* aqueous cleavage of the Si-Si bond of Si(OSiH3)2(SiH3)-SiH3 (a cluster model of silicon under its native oxide) by HF, 3 further explicit waters, etchant at 1 mol/L, associative path: ωB97M-V/SMD//B3LYP-D4 (remark: this method missed its lab check) gas-phase electronic contribution to the activation free energy at 25 °C 90.1 kJ/mol, contribution of implicit solvation to the free energy of activation at 25 °C -78.0 kJ/mol, contribution of the zero-point energy change to the free energy of activation at 25 °C 6.7 kJ/mol, thermal enthalpy part of the Gibbs energy barrier at 25 °C -1.7 kJ/mol, entropic component of the activation free energy (−TΔS, 25 °C) 58.9 kJ/mol
* attack by H2O2, with retention of its O–O bond, that ruptures the Ge–O bond of a GeH2(SiH3)-OH cluster representing SiGe in aqueous medium, 3 further explicit waters, etchant at 1 mol/L, associative path: ωB97M-V/SMD//B3LYP-D4 (remark: this method missed its lab check) gas-phase electronic contribution to the activation free energy at 25 °C 14.7 kJ/mol, contribution of implicit solvation to the free energy of activation at 25 °C 28.9 kJ/mol, contribution of the zero-point energy change to the free energy of activation at 25 °C -3.7 kJ/mol, thermal enthalpy part of the Gibbs energy barrier at 25 °C -3.5 kJ/mol, entropic component of the activation free energy (−TΔS, 25 °C) 57.2 kJ/mol
* aqueous Nb-O scission with HF as the etching species (NbO(OH)2-ONbO(OH)2 cluster for Nb2O5), 3 further explicit waters, etchant at 1 mol/L, a path on which the metal first binds the new group: ωB97M-V/SMD//B3LYP-D4 (remark: this method missed its lab check; a lower path may exist; the metal has fewer neighbors than in many solids, so may react far more easily than its film; the metal may hold too few waters; ωB97M-V's barriers on metals are below measured ones; forms with a further bridge, which can be much lower, were left out) gas-phase electronic contribution to the activation free energy at 25 °C 59.2 kJ/mol, contribution of implicit solvation to the free energy of activation at 25 °C 24.7 kJ/mol, contribution of the zero-point energy change to the free energy of activation at 25 °C -9.2 kJ/mol, thermal enthalpy part of the Gibbs energy barrier at 25 °C -0.3 kJ/mol, entropic component of the activation free energy (−TΔS, 25 °C) 0.1 kJ/mol
* the aqueous cleavage of the In-N bond of In(OH)2(H2O)-NH2 (a cluster model of InN) by HBr, 3 further explicit waters, etchant at 1 mol/L, its parts already together, a path on which the metal first binds the new group: ωB97M-V/SMD//B3LYP-D4 (remark: this method missed its lab check; the metal has fewer neighbors than in many solids, so may react far more easily than its film; the metal may hold too few waters; ωB97M-V's barriers on metals are below measured ones) gas-phase electronic contribution to the activation free energy at 25 °C 38.4 kJ/mol, contribution of implicit solvation to the free energy of activation at 25 °C 4.6 kJ/mol, contribution of the zero-point energy change to the free energy of activation at 25 °C -4.7 kJ/mol, thermal enthalpy part of the Gibbs energy barrier at 25 °C -0.2 kJ/mol, entropic component of the activation free energy (−TΔS, 25 °C) 1.5 kJ/mol
* aq. HO2⁻ oxidation of SiH2(OH)-SiF3 (Si-Si bond, Si cluster model), 3 further explicit waters, etchant at 1 mol/L, multistep oxidation: ωB97M-V/SMD//B3LYP-D4 (remark: this method missed its lab check) gas-phase electronic contribution to the activation free energy at 25 °C 40.5 kJ/mol, contribution of implicit solvation to the free energy of activation at 25 °C -3.3 kJ/mol, contribution of the zero-point energy change to the free energy of activation at 25 °C -2.8 kJ/mol, thermal enthalpy part of the Gibbs energy barrier at 25 °C -2.1 kJ/mol, entropic component of the activation free energy (−TΔS, 25 °C) 5.1 kJ/mol
* F⁻-promoted hydrolytic cleavage of the Si–N bond of SiF3-N(SiH3)2 (a cluster representing silicon nitride) in water, 3 further explicit waters, etchant at 1 mol/L, associative path: ωB97M-V/SMD//B3LYP-D4 (remark: this method missed its lab check; ωB97M-V's Si-N barriers are far below those from measured etch rates) gas-phase electronic contribution to the activation free energy at 25 °C 43.2 kJ/mol, contribution of implicit solvation to the free energy of activation at 25 °C 35.4 kJ/mol, contribution of the zero-point energy change to the free energy of activation at 25 °C -11.9 kJ/mol, thermal enthalpy part of the Gibbs energy barrier at 25 °C -2.5 kJ/mol, entropic component of the activation free energy (−TΔS, 25 °C) 3.6 kJ/mol
* the aqueous cleavage of the Si-O bond of SiF3-OSiH3 (a cluster model of SiO2) by H3PO4, 3 further explicit waters, etchant at 1 mol/L, associative path: ωB97M-V/SMD//B3LYP-D4 (remark: this method missed its lab check) gas-phase electronic contribution to the activation free energy at 25 °C -38.7 kJ/mol, contribution of implicit solvation to the free energy of activation at 25 °C 19.9 kJ/mol, contribution of the zero-point energy change to the free energy of activation at 25 °C 7.0 kJ/mol, thermal enthalpy part of the Gibbs energy barrier at 25 °C -4.8 kJ/mol, entropic component of the activation free energy (−TΔS, 25 °C) 66.1 kJ/mol
* Si-Si cleavage by H2F3⁻(aq) in silicon modeled as the SiH3-SiH3 cluster, 3 further explicit waters, etchant at 1 mol/L, associative path: ωB97M-V/SMD//B3LYP-D4 (remark: this method missed its lab check) gas-phase electronic contribution to the activation free energy at 25 °C 28.7 kJ/mol, contribution of implicit solvation to the free energy of activation at 25 °C 17.3 kJ/mol, contribution of the zero-point energy change to the free energy of activation at 25 °C -2.3 kJ/mol, thermal enthalpy part of the Gibbs energy barrier at 25 °C 1.3 kJ/mol, entropic component of the activation free energy (−TΔS, 25 °C) 44.7 kJ/mol
* aqueous cleavage of the Si-N bond of Si(NHSiH3)2F-NHSiH3 (a cluster model of silicon nitride) by water (helped by NH4⁺), 3 further explicit waters, etchant at 1 mol/L, associative path: ωB97M-V/SMD//B3LYP-D4 (remark: this method missed its lab check; ωB97M-V's Si-N barriers are far below those from measured etch rates) gas-phase electronic contribution to the activation free energy at 25 °C -34.2 kJ/mol, contribution of implicit solvation to the free energy of activation at 25 °C 27.0 kJ/mol, contribution of the zero-point energy change to the free energy of activation at 25 °C 15.3 kJ/mol, thermal enthalpy part of the Gibbs energy barrier at 25 °C -4.4 kJ/mol, entropic component of the activation free energy (−TΔS, 25 °C) 65.6 kJ/mol
* wet-etch step in which aqueous OH⁻ breaks the Ga-Sb bond of the GaSb cluster model GaCl2(H2O)-SbH2, 3 further explicit waters, etchant at 1 mol/L, hydrolysis: ωB97M-V/SMD//B3LYP-D4 (remark: this method missed its lab check; the metal has fewer neighbors than in many solids, so may react far more easily than its film; the metal may hold too few waters; ωB97M-V's barriers on metals are below measured ones) gas-phase electronic contribution to the activation free energy at 25 °C 244.3 kJ/mol, contribution of implicit solvation to the free energy of activation at 25 °C -63.2 kJ/mol, contribution of the zero-point energy change to the free energy of activation at 25 °C -15.1 kJ/mol, thermal enthalpy part of the Gibbs energy barrier at 25 °C -3.8 kJ/mol, entropic component of the activation free energy (−TΔS, 25 °C) 8.7 kJ/mol
* the aqueous oxidation of the Si-Si bond of SiH2(OH)-Si(SiH3)3 (a cluster model of silicon) by HO2⁻, 3 further explicit waters, etchant at 1 mol/L, multistep oxidation: ωB97M-V/SMD//B3LYP-D4 (remark: this method missed its lab check) gas-phase electronic contribution to the activation free energy at 25 °C 6.8 kJ/mol, contribution of implicit solvation to the free energy of activation at 25 °C 21.7 kJ/mol, contribution of the zero-point energy change to the free energy of activation at 25 °C 1.8 kJ/mol, thermal enthalpy part of the Gibbs energy barrier at 25 °C -2.8 kJ/mol, entropic component of the activation free energy (−TΔS, 25 °C) 6.1 kJ/mol
* HF-promoted Si–O hydrolysis in water of Si(OSiH3)2(CH3)-OSiH3 (a cluster model of low-k organosilicate glass), 3 further explicit waters, etchant at 1 mol/L, direct path with no adduct: ωB97M-V/SMD//B3LYP-D4 (remark: this method missed its lab check) gas-phase electronic contribution to the activation free energy at 25 °C 66.8 kJ/mol, contribution of implicit solvation to the free energy of activation at 25 °C -26.4 kJ/mol, contribution of the zero-point energy change to the free energy of activation at 25 °C 0.9 kJ/mol, thermal enthalpy part of the Gibbs energy barrier at 25 °C -5.0 kJ/mol, entropic component of the activation free energy (−TΔS, 25 °C) 68.7 kJ/mol
* etch reaction of Ge(GeH3)(OH)2-GeH3 with NH4⁺/HF2⁻ (germanium cluster model, Ge-Ge bond breaking, aqueous), 3 further explicit waters, etchant at 1 mol/L, its parts already together, direct path with no adduct: ωB97M-V/SMD//B3LYP-D4 (remark: this method missed its lab check; ωB97M-V's barriers for Ge and SiGe are far above those from measured etch rates) gas-phase electronic contribution to the activation free energy at 25 °C 25.4 kJ/mol, contribution of implicit solvation to the free energy of activation at 25 °C 29.2 kJ/mol, contribution of the zero-point energy change to the free energy of activation at 25 °C 10.2 kJ/mol, thermal enthalpy part of the Gibbs energy barrier at 25 °C -4.9 kJ/mol, entropic component of the activation free energy (−TΔS, 25 °C) 65.2 kJ/mol
* hydrolysis of the Si-Si bond in SiH(SiH3)(OH)-SiH3 (a cluster model of silicon) in aqueous solution, 3 further explicit waters, in pure water, associative path: ωB97M-V/SMD//B3LYP-D4 (remark: this method missed its lab check) gas-phase electronic contribution to the activation free energy at 25 °C 130.0 kJ/mol, contribution of implicit solvation to the free energy of activation at 25 °C -76.3 kJ/mol, contribution of the zero-point energy change to the free energy of activation at 25 °C 2.4 kJ/mol, thermal enthalpy part of the Gibbs energy barrier at 25 °C -1.4 kJ/mol, entropic component of the activation free energy (−TΔS, 25 °C) 45.3 kJ/mol
* Si-H oxidation in SiH(GeH3)F-H (SiGe model cluster) by CH3COOOH(aq), 3 further explicit waters, etchant at 1 mol/L, multistep oxidation: ωB97M-V/SMD//B3LYP-D4 (remark: this method missed its lab check) gas-phase electronic contribution to the activation free energy at 25 °C 72.0 kJ/mol, contribution of implicit solvation to the free energy of activation at 25 °C -30.2 kJ/mol, contribution of the zero-point energy change to the free energy of activation at 25 °C -1.1 kJ/mol, thermal enthalpy part of the Gibbs energy barrier at 25 °C 0.6 kJ/mol, entropic component of the activation free energy (−TΔS, 25 °C) 49.2 kJ/mol
* aqueous-phase hydrolysis of the Ge-O linkage by water in the GeCl2(OH)-OGeH3 cluster representing GeO2, 3 further explicit waters, in pure water, associative path: ωB97M-V/SMD//B3LYP-D4 (remark: this method missed its lab check) gas-phase electronic contribution to the activation free energy at 25 °C -27.4 kJ/mol, contribution of implicit solvation to the free energy of activation at 25 °C 5.8 kJ/mol, contribution of the zero-point energy change to the free energy of activation at 25 °C 6.4 kJ/mol, thermal enthalpy part of the Gibbs energy barrier at 25 °C -0.9 kJ/mol, entropic component of the activation free energy (−TΔS, 25 °C) 45.5 kJ/mol